The reaction Al(hfac)2* + F* + Hhfac(g) → Al(hfac)3* + HF(g) at a top Al atom (originally bonded to 4 F and 2 O) on amorphous AlOF (for a reconstructed variant of the surface, lateral cell area 1.39 nm²) was studied in RPBE//r2SCAN+rVV10 (remark: not checked against measurements; a state may be metastable; crowded by its periodic images; one site of one small amorphous model), where its reaction energy of the ligand uptake step equals 1.65 eV. (Li, Hf)-codoped w-GaN with Li on 8.33% and Hf on 16.7% of cation sites (zero stress, one Ga36Hf8Li4N48 special quasirandom structure (SQS)) was studied in DFT-LDA (remark: the same calculation in r2SCAN+rVV10 missed its lab check), where its electronic dielectric constant in the basal plane equals 6.06 and its optical dielectric constant along the c-axis equals 6.27. a 6-atom Ti cluster on the bare MgO(100) surface (best structure from the search, no reaction with the substrate) was studied in r2SCAN+rVV10 (remark: this method missed its lab check; the program warned about an electronic state), where its per-atom dissociation energy of the supported cluster into isolated adatoms equals 1.49 eV, its reaction energy for cluster(N) → cluster(N−1) + isolated adatom, all adsorbed equals 1.83 eV, its formation energy per atom with respect to bulk metal equals 1.85 eV, its binding energy per atom relative to free atoms (positive = bound) equals 3.02 eV, its binding energy relative to separate adsorbed clusters of 4 and 2 atoms (positive if bound) equals 2.51 eV and its binding energy relative to separate adsorbed clusters of 3 and 3 atoms (positive if bound) equals 3.23 eV. cerium-doped HfO2, antipolar orthorhombic phase (Pbca), dopant concentration 6.25% of cation sites (zero stress, one Hf30Ce2O64 special quasirandom structure (SQS)) was studied in r2SCAN+rVV10, where its shortest axis of the pseudocubic unit cell equals 5.022 Å, its intermediate axis length of the pseudocubic unit cell equals 5.075 Å and its longest edge of the pseudocubic cell equals 5.239 Å. gaseous SiH3Br (name: bromosilane) was studied in ωB97X-D3(BJ), where its net atomic charge of silicon in the Hirshfeld scheme equals 0.30 e, its Hirshfeld (stockholder) charge of each H atom equals -0.06 e and its net atomic charge of bromine in the Hirshfeld scheme equals -0.12 e. Within ωB97X-D3(BJ), gaseous Ir(SiH3)(CO)⁻ (doublet, anion of: carbonyl(silyl)iridium) is found to have an energy of zero-point vibrations of 0.854 eV, a harmonic wavenumber of the lowest-frequency vibration of 8 cm^-1 and a largest harmonic wavenumber of 2077 cm^-1. An Os substitutional on Si in 4H-SiC (space group P6_3mc, hexagonal) (at a cubic (k) Si lattice site, total spin moment 2 μB in the +2 charge state and 1 μB in the +1 charge state) was studied in HSE06 hybrid DFT (remark: such barriers missed their lab check, and real ones can be far lower), where its classical barrier for hole capture at charge state +1 (configuration-coordinate diagram) equals 0.01 eV and its ΔEb for h⁺ capture (Marcus), initial charge state +1 equals 0.00 eV. aqueous In-O scission with HF2⁻ as the etching species (In(OH)2(H2O)-OIn(OH)2(H2O) cluster for In2O3) (3 additional explicit H₂O, etchant at 1 mol L⁻¹, path starting with binding of the new group at the metal center) was studied in LC-ωPBE-D3(BJ)/SMD//B3LYP-D4 (remark: this method missed its lab check; the metal has fewer neighbors than in many solids, so may react far more easily than its film; the metal may hold too few waters; ωB97M-V's barriers on metals are below measured ones; forms with a further bridge, which can be much lower, were left out), where its maximum Gibbs energy rise from the reactants or any minimum to a later transition state at 25 °C equals 29.7 kJ/mol and its log10 of the Eyring rate constant per bond (s⁻¹) at 25 °C and 1 M etchant equals 7.6. the reaction of adsorbed Zn(C2H5)2F with adsorbed MoF4 to form adsorbed Mo(C2H5)F4 and Zn(C2H5)F on Mo(110) was studied in rev-vdW-DF2 (remark: this method missed its lab check; a bond is so stretched that an adsorbate may be little more than its pieces; the barrier may be far too high, as the path may not begin at the reactant's lowest pose; only an estimate, as no saddle converged), where its activation energy Ea (reference: reactants adsorbed separately) equals 1.19 eV. Ge (Fd-3m) with B on 0.463% of the Ge sites (2.0×10²⁰ cm⁻³) (periodic array of neutral dopants, at the undoped r2SCAN lattice, no spin-orbit coupling, conduction band edge taken at L) was studied in r2SCAN meta-GGA (remark: the same calculation in HSE06 missed its lab check), where its increase in the optical gap ΔEg,opt equals 0.336 eV, its optical effective mass of holes m*_opt equals 0.261 mₑ and its unscreened plasma energy ħω_p equals 1.03 eV. gaseous HfCl4(PH3) (name: tetrachloro(phosphine)hafnium) was studied in ωB97M-V without VV10//ωB97X-D3(BJ) (remark: not checked against measurements), where its static isotropic electronic polarizability α_iso equals 18.5 Å3. Within r2SCAN meta-GGA, self-trapped holes (a peroxide at charge +2) in amorphous Ga-Zn oxide (Ga:Zn = 5:1) (on atoms within a few Å of an O site at the top of the valence band, originally bonded to Ga at 1.86 Å, Zn at 1.96 Å, Zn at 1.97 Å, Ga at 2.14 Å) (remark: a learned potential made the glass; not checked against measurements, and a related check on crystals missed; one site in one model; the holes would rather be in the valence band) is found to have an E_CBM - E(2+/0) of 2.21 eV and an E(2+/0) - E_VBM of -0.05 eV. Within HSE06 (relaxed in HSE06), O vacancy in amorphous In–Zn–O with a cation ratio In:Zn of 1:2 (remark: a learned potential made the glass; not checked against measurements; the RPA puts such levels lower in energy; leaves out sites that trap nothing; some of its traps are shallow in r2SCAN, and may ionise in a larger cell) is found to have a standard deviation over sites of the Fermi level at which charge states +2 and 0 have equal formation energy of 0.36 eV and a standard deviation over sites of the +2/0 transition level, both charges at one site of 0.43 eV. Within a collision-limit estimate on PBE0-D3(BJ), the gas-phase reaction GaMe2(CF3) → GaMe(CF3) + Me (remark: not checked against measurements) is found to have a log₁₀ of the upper-bound high-pressure-limit rate coefficient in s⁻¹ at 200 °C of -16.9, a log₁₀ of the upper-bound high-pressure-limit rate coefficient in s⁻¹ at 300 °C of -10.9 and a log₁₀ of the upper-bound high-pressure-limit rate coefficient in s⁻¹ at 400 °C of -6.6. a 5-layer stack of BN in Ab Ca Ab Ba Ac stacking (sites lettered from the bottom, anions in capitals) was studied in HSE06 on r2SCAN+rVV10 geometries (remark: not checked against measurements), where its CBM energy at the M point referenced to the top-surface vacuum level equals -0.902 eV, its fraction of the CBM state localized on layer 1 from the bottom equals 3 %, its fraction of the CBM state localized on layer 2 from the bottom equals 14 %, its fraction of the CBM state localized on layer 3 from the bottom equals 33 %, its fraction of the CBM state localized on layer 4 from the bottom equals 37 % and its fraction of the CBM state localized on layer 5 from the bottom equals 13 %. An O atom (bonded to 4 Zr at 2.06 to 2.53 Å; 4.1 Å into the amorphous ZrO2 from the electrode's outer plane) in a stack of TiN(001)/a-ZrO2/TiN(001) stack with 5.2 extra O atoms per nm² was studied in PBEsol ΔSCF on r2SCAN geometries (remark: atoms' shifts narrowly missed their lab check; one small model of the interface; the shift's zero is unsure by a few tenths of an eV), where its O 1s binding energy shift relative to the average in amorphous ZrO2 at 3 to 5.5 Å from the metal equals 0.21 eV, its initial-state O 1s binding-energy shift, referenced to the average in the a-ZrO2 at 3–5.5 Å from the metal equals 0.17 eV and its final-state term of ΔEB(O 1s) relative to the mean line 3–5.5 Å from the metal in a-ZrO2 equals 0.04 eV. HNEt2 adsorbed on bare cubic TaN(100), distorted (coverage 0.65 per nm², intact) was studied in r2SCAN+rVV10 (remark: this method missed its lab check; the thin slab distorts; the surface is metastable, as it has a lower form), where its E_ads (negative for stable adsorption) equals -1.60 eV. an isolated neutral Si–Pb atom pair (for the lowest-energy unrestricted determinant found) was studied in scalar-relativistic CCSD(T) (remark: less sure, as one determinant describes the pair poorly; unlike r2SCAN's), where its 2M_S at R = 0.6 Å equals 0.00. Within RPBE ΔSCF on r2SCAN+rVV10 geometries, a surface Co atom (bonded to 9 Co, and to Cl and Mo of the adsorbate; 0.3 Å above the adsorbate-free surface's top heavy atom) beside the adsorbed product of the step MoO2Cl* → MoO2* + Cl* (earlier: MoO2Cl2 dissociates at its bond to Cl) on clean Co(0001) (areal coverage of 1.19 per square nanometer) (remark: its lab check passed, but had no case like this; its calibration, in a metal, may not carry over; the product may have lower forms; about the mean of a spin-split line) is found to have a binding energy of the Co 2p3/2 photoemission line (zero at the Fermi level, calibrated using one measured line) of 778.10 eV. The Zr-F pair (Zr_Si–F_O) in α-quartz SiO2 (space group P3_221, trigonal) (q = +1, point group C1) was studied in RPBE at r2SCAN's lattice, where its d(F–Si) at the defect equals 1.597 Å. Within LAK on r2SCAN geometries, an In atom (bonded to 5 O; 2.80 Å from the defect) at interstitial H (charge -1; as H on metal; nearest metals In at 1.9 Å, In at 2.1 Å, In at 2.8 Å, In at 2.8 Å and Zn at 2.9 Å) in InGaZnO4 (amorphous, low density, 4.75 g/cm³) (remark: such values missed their lab check, which had only other elements; a learned potential made the glass; the structure isn't a minimum in HSE06; usually not the lowest form at this charge; the sign means little, as η is near 1) is found to have a C_Q(¹¹⁵In) of 282 MHz. the gas-phase reaction SiH3(OMe) → SiH2(OMe) + H was studied in a collision-limit estimate on CCSD(T)//PBE0-D3(BJ) (remark: not checked against measurements), where its log₁₀ of the upper-bound high-pressure-limit rate coefficient in s⁻¹ at 200 °C equals -25.8, its log₁₀ of the upper-bound high-pressure-limit rate coefficient in s⁻¹ at 300 °C equals -18.3 and its log₁₀ of the upper-bound high-pressure-limit rate coefficient in s⁻¹ at 400 °C equals -13.0. Within rev-vdW-DF2, the BF adsorbate on Ru(0001) (remark: this method missed its lab check) is found to have an E_form (ref. BH3(g), HF(g), H2(g)) of -2.91 eV. Sc-site Mn at the [001] symmetric tilt Σ5 (210) boundary in the L1₂ intermetallic Al3Sc (site of lowest segregation energy, one solute atom per 1.12 nm²) was studied in r2SCAN meta-GGA, where its shortest Mn-Al distance from the solute equals 2.67 Å, its local magnetic moment of the Mn solute from Hirshfeld analysis equals 3.39 μ_B and its Voronoi volume of the Mn solute equals 16.4 Å3. Within HISS, Si-site C near the boundary between SiO2 and polar-face 4H-SiC (0.8 Å into the 4H-SiC from interface 1, the Si face, (0001), of 4H-SiC against SiO2, at a site bonded to 3 C + 1 O, Fermi level at the VBM of 4H-SiC, against graphite and Si) (remark: one site in one model; includes a wider rearrangement of the stack; its depth differs with its charge; not checked against measurements) is found to have a formation energy of the defect with charge q = +1 of 4.56 eV. Within r2SCAN-D4//ωB97X-D3(BJ), gaseous As(NMe2) (name: (dimethylamido)arsenic) (remark: not checked against measurements) is found to have a VDE (anion) of 0.82 eV. an α-PbO2-type (TiO2)_8 cell with 2 Ti → Zr (one quasi-random cell, stress-free, space group Pc) was studied in r2SCAN+rVV10 (remark: not checked against measurements; the α-PbO2-type cell's phonons weren't tested), where its average Ti–ligand bond length equals 1.939 Å, its ECoN(Ti) equals 5.4, its average Zr–ligand bond length equals 2.079 Å and its ECoN(Zr) equals 5.7. gaseous NH3 (name: ammonia) was studied in binary-encounter-Bethe (BEB) theory on Hartree-Fock orbitals with an ωB97M-V threshold (remark: not checked against measurements), where its maximum total electron-impact ionization cross section equals 3.08 Å² and its electron energy at the ionization cross section maximum equals 80 eV. vacancy-compensated Fe-doped Hf0.5Zr0.5O2 (monoclinic, P21/c) with 18.8% Fe on cation sites and 4.69% vacancies on O sites (zero stress, one Hf13Zr13Fe6O61 special quasirandom structure (SQS)) was studied in r2SCAN+rVV10 (remark: not checked against measurements; an electronic state is unsure), where its relative energy with respect to the ferroelectric Pca2_1 phase equals -53.3 meV per formula unit. Within RPBE//rev-vdW-DF2, the surface reaction Al(C2H5)2(acac)(ads) → Al(C2H5)2(ads) + acac(ads) on Al/Ir-terminated IrAl(110) (acac: acetylacetonate) (remark: the barrier may be far too high, as the path may not begin at the reactant's lowest pose) is found to have a saddle-point energy with respect to the gaseous reactant of 1.15 eV. A Si dangling bond (backed by two Si and one Ge, a model of the Pb1 centre) near the interface of SiO2 on Si0.75Ge0.25(001) pseudomorphic to Si (1.0 Å into the Si0.75Ge0.25 from interface 1, total charge 0, reaction: Si• + H2 → Si-H + H) was studied in r2SCAN meta-GGA (remark: one path at one site in one model; the same calculation in HSE06 missed its lab check), where its IS energy referenced to the separated reactants, neutral dangling bond and gas-phase H2 equals 0.11 eV, its transition-state energy relative to the isolated neutral dangling bond and gas-phase H2 equals 1.34 eV, its EFS − E(DB⁰) − E(H2, gas) equals 1.25 eV and its reaction energy ΔEr with non-interacting reactants and non-interacting products equals 1.34 eV. Sc substituting for Hf at the 180° domain wall on (010) in ferroelectric orthorhombic (Pca2_1) Hf0.5Zr0.5O2 (tetragonal displacement pattern kept, in-register polar layers, alternating cation planes normal to c, defect charge state -1, fractional position (0, 0, 0) in the nonpolar parent structure, one defect for every 53 Å² of wall) was studied in r2SCAN+rVV10 (remark: not checked against measurements; uncorrected for its images' field, which can attract the wall), where its domain-wall binding energy of the defect (positive = bound) equals 0.000 eV and its absolute energy difference between the two domains equals 0.000 eV.